Computed values

We ran HISS on the Ti₅Te₄ (110) surface (I4/m) (14.3 Å film) and found that its calculated band gap Eg is 0.00 eV.
We ran r²SCAN on a Zr-on-Ti substitution in B19 PtTi (Pmma) (25% Zr) and found that its DOS within ~0.4 eV of EF is 0.849 states/eV per atom.
We ran DFT-LDA on the (11-20) surface of AgAl7 (R-3m) (4.3 Å film) and found that its calculated band gap Eg is 0.00 eV.
When a neutral vacancy on the S sublattice (site 2 of 4) in Cr₅KS₈ (C2/m) (28-atom cell) is calculated with HISS (remark: not the ground state; doubtful), the calculated max. energy gap near EF is 0.579 eV.
We ran r²SCAN on the Y₃Te₂S₂ (001) surface (C2/m) (14.4 Å film) and found that its average distance from each atom to its closest neighbor is 2.822 angstrom, its separation of the film's two opposite outermost atomic planes is 12.93 angstrom and its closest atom–atom distance is 2.673 angstrom.
When the AgBa₂ (100) surface (I4/mmm) (12.2 Å film) is calculated with HSE, the calculated band gap Eg is 0.00 eV.
When an In-on-Ti substitution in wurtzite-derived zinc titanium nitride (1 in 8) is calculated with HSE (remark: doubtful: it includes the strain energy of another functional's geometry), the substitution energy E_sub is 6.41 eV.
When a N-on-C substitution in GaMnMoC (P6₃mc) (1 in 8) is calculated with GGA-PBEsol, the substitution energy E_sub is -0.56 eV.
When a Cl-on-N substitution (site 3 of 4) in W₃Ta₃C₂N₄ (P3m1) (1 in 16) is calculated with GGA-PBEsol, the substitution energy E_sub is 5.85 eV.
When a W-on-Al substitution in iron monoaluminide (FeAl) (Pm3̄m) (1 in 16) is calculated with SevenNet-l3i5 (machine-learned potential), the substitution energy E_sub is 0.83 eV.
We ran r²SCAN on AuIr₂Lu₃Mg₃ (P6̄2m) and found that its density is 10.82 g cm⁻³, its average distance from each atom to its closest neighbor is 2.798 angstrom, its a-axis lattice constant is 7.243 angstrom, its c is 3.983 angstrom and its mean Lu–neighbor distance (11 nearest neighbors) is 3.114 angstrom.
We ran DFT-LDA on the SnCr₄S₈ (001) surface (F4̄3m) (10.0 Å film) and found that its magnetic moment is 0.89 Bohr magnetons per atom.